Computed values

Ag2In2GeO6 (C2/m), neutral In vacancy, 33-atom cell, from the pure elements / AM05 (remark: doubtful: it includes the strain energy of another functional's geometry) / energy of formation: 6.21 eV
TaFe2Ni9 (P4/mmm), neutral Fe vacancy, 48-atom cell, from the pure elements / N12 (remark: doubtful: it includes the strain energy of another functional's geometry) / energy of formation: 1.56 eV
TiPt3Se8 (P-3m1), neutral Se-on-Pt antisite (site 2 of 2), 36-atom cell, from the pure elements / MS0 (remark: doubtful: it includes the strain energy of another functional's geometry) / energy of formation: 2.21 eV
BaAuIn2Si (I4mm), neutral Si vacancy, 25-atom cell, from the pure elements / DFT (PBEsol) (remark: doubtful) / energy of formation: 1.26 eV
TaAu$_{2}$Cu (P4/mmm, #123), point defect $\mathrm{O_{i}}^{0}$, 32 atoms per supercell, pure elements as reference / r2SCAN meta-GGA / energy of formation: -1.99 eV
AgCN$_{4}$H$_{4}$ (P$\bar{1}$, #2), point defect $\mathrm{V_{H}}^{0}$ (site 3 of 4), 40 atoms per supercell, pure elements as reference / DFT-LDA (remark: doubtful: it includes the strain energy of another functional's geometry) / energy of formation: 2.32 eV
Sc$_{4}$TiAl$_{3}$ (P4/mmm, #123), point defect $\mathrm{V_{Sc}}^{0}$, 32 atoms per supercell, pure elements as reference / HSE06 hybrid DFT (remark: doubtful: it includes the strain energy of another functional's geometry) / energy of formation: 2.48 eV
HfZr$_{2}$Cr$_{2}$N$_{5}$ (C2/m, #12), point defect $\mathrm{V_{Zr}}^{0}$, 30 atoms per supercell, pure elements as reference / SevenNet-0 (machine-learned potential) / energy of formation: 2.60 eV
Rb$_{2}$Na$_{3}$Br$_{5}$ (C2/m, #12), point defect $\mathrm{V_{Rb}}^{0}$, 30 atoms per supercell, pure elements as reference / r2SCAN meta-GGA / energy of formation: 5.21 eV
TaNb$_{7}$As$_{2}$P$_{6}$ (Cm, #8), point defect $\mathrm{V_{Nb}}^{0}$ (site 2 of 7), 32 atoms per supercell, pure elements as reference / HSE06 hybrid DFT (remark: doubtful: it includes the strain energy of another functional's geometry) / energy of formation: 5.00 eV
Ti2AlN (R3m), neutral Ti vacancy (site 1 of 2), 28-atom cell, from the pure elements / optB88-vdW (remark: doubtful: it includes the strain energy of another functional's geometry) / energy of formation: 3.50 eV
Sn$_{6}$GeSi$_{9}$ (Cm, #8), point defect $\mathrm{V_{Si}}^{0}$ (site 7 of 9), 48 atoms per supercell, pure elements as reference / DFT-LDA (remark: doubtful: it includes the strain energy of another functional's geometry) / energy of formation: 0.62 eV
Sr$_{3}$Mg$_{3}$Ga$_{8}$ (C2/m, #12), point defect $\mathrm{Mg_{Sr}}^{0}$ (site 1 of 2), 28 atoms per supercell, pure elements as reference / HSE06 hybrid DFT (remark: doubtful: it includes the strain energy of another functional's geometry) / energy of formation: 1.92 eV
Ta$_{6}$Nb$_{2}$CN$_{3}$ (P2/m, #10), point defect $\mathrm{V_{N}}^{0}$ (site 1 of 3), 24 atoms per supercell, pure elements as reference / PET-OMAD-S (machine-learned potential) / energy of formation: 2.81 eV
ZrSn3S7Se (P3m1), neutral S interstitial, 36-atom cell, from the pure elements / r2SCAN-L (remark: doubtful: it includes the strain energy of another functional's geometry) / energy of formation: 1.47 eV
GaAlAs$_{2}$ (Pm, #6), point defect $\mathrm{As_{i}}^{0}$, 48 atoms per supercell, pure elements as reference / DFT (PBEsol) / energy of formation: 3.12 eV